First-principles data

With HISS, we obtain for missing O atom near the interface of a HfSiO4 film on Si(001) (7.4 Å into amorphous HfSiO4 from interface 2 = lower (001) Si face against HfSiO4, 1 Hf + 1 Si coordinated site) (remark: one site in one model; shallow levels aren't counted; a lower structure may be missing) a most stable defect charge state with the Fermi energy at the top of the silicon valence band of 2 e and a q(EF = EC), Si of 0.00 e.
Calculations on a Si dangling bond (backed by three O) with added S near the interface of SiO2 on Si(110) (4.3 Å into the amorphous SiO2 from interface 2) with HISS (remark: one site in one model; shallow levels aren't counted; a lower structure may be missing) yield a most stable defect charge state with the Fermi energy at the top of the silicon valence band of 0.00 e and a q(EF = EC), Si of -1 e.
With r2SCAN, we obtain for H interstitial near the Si(001) interface with Al2O3 (0.5 Å into the amorphous Al2O3 from interface 1, the upper (001) face of Si against Al2O3, bonded to 1 O at charge +1, bonded to 1 Al at charge -1) (remark: one site in one model; shallow levels aren't counted; its rebonding leaves an atom further out short of a bond; its depth differs with its charge) a most stable defect charge state with the Fermi energy at the top of the silicon valence band of 1 e and a q(EF = EC), Si of -1 e.
Calculations on a Si dangling bond (backed by two Si and one O) with As in place of the Si near the interface of HfO2 on Si(001) (0.5 Å into the Si from interface 1, the upper (001) face of Si against HfO2) with HSE06 (remark: one site in one model; shallow levels aren't counted) yield a most stable defect charge state with the Fermi energy at the top of the silicon valence band of 0.00 e and a q(EF = EC), Si of -2 e.